Computed values

Task: estimate the DFT-r2SCAN result for vacancy-assisted Mn migration in RuTi [Pm-3m, #221] (on the Ru sublattice, in a pair with one Ru vacancy) (remark: not checked against measurements; an upper bound; activation energies built on it missed their lab check).
Answer: 3D migration barrier 4.20 eV and highest saddle-point energy for solute jumps, relative to the most stable solute–vacancy pair 2.81 eV

Q: What does r²SCAN+rVV10 give for diffusion of the interstitial N along the coincidence interface of C54 TiSi2(001) with two sheets of graphene (matched at 1:4 surface cells, rotated by 0.1°, graphene strained by -2.8% and -3.4%, with a the shortest axis and c the longest) (remark: the same calculation in r2SCAN missed its lab check; an idealized interface)?
A: The diffusion barrier along [110] is 1.76 eV, the in-plane migration barrier perpendicular to [110] is 1.76 eV, the lowest-direction migration energy relative to bulk is 0.81 eV and the migration barrier in the easiest direction minus the bulk's, plus the segregation energy is -1.12 eV.

Q: What does RPBE on r²SCAN geometries give for interstitial Ti (Ti_i) diffusion in MoC [P-6m2, #187] (remark: not checked against measurements)?
A: The activation energy for migration within the (001) plane is 2.00 eV, the 3D migration barrier is 2.63 eV, the transition-state solution energy of Ti, highest saddle, vs. elemental bulk Ti is 9.06 eV, the energy of the true interstitial relative to the lowest-energy configuration, in which it occupies a host site is 0.01 eV and the interstitial migration energy E_m along a path that never takes a substitutional site is 1.99 eV.

Task: estimate the DFT-r2SCAN result for diffusion of the pair of substitutional Ru and a vacancy on Al sites in bulk Al3Sc (remark: this method missed its lab check).
Answer: E_m 2.03 eV

Q: What does DFT-HSE06 give for migration of the C_O–V_O pair in θ-Al2O3 (path: the lowest for long-range travel along one line, charge 0) (remark: depends on the cell's size; not checked against measurements)?
A: The migration energy is 3.26 eV, the volume of migration, defined as +∂E_m/∂p is -1.6 Å3, the strain derivative of the migration barrier for biaxial strain in the (001) plane (tensile positive) is 680 meV/% and the change in migration barrier per unit tensile strain, uniaxial stress along [100] is 597 meV/%.

Q: What does DFT-r2SCAN give for diffusion of the interstitial H along the (101)[010] symmetric tilt grain boundary in θ-CuAl2 (remark: not checked against measurements; a lower structure of the clean boundary exists)?
A: The diffusion barrier along [010] is 0.71 eV, the diffusion barrier along [-101] is 0.71 eV, the lowest-direction migration energy relative to bulk is 0.62 eV and the migration barrier in the easiest direction minus the bulk's, plus the segregation energy is 0.48 eV.

Task: estimate the RPBE on r²SCAN geometries result for V migration by the vacancy mechanism in TaB2 [P6/mmm] (on Ta's site, paired with a vacancy of Ta) (remark: not checked against measurements; activation energies built on it missed their lab check).
Answer: activation energy for migration within the (001) plane 5.42 eV, E_m (3D), upper bound 7.79 eV and highest saddle-point energy for solute jumps, relative to the most stable solute–vacancy pair 3.95 eV

Q: What does rev-vdW-DF2 give for diffusion of the Ni vacancy in bulk Pnma NiSi (remark: the same calculation in r2SCAN missed its lab check)?
A: The E_m is 1.91 eV.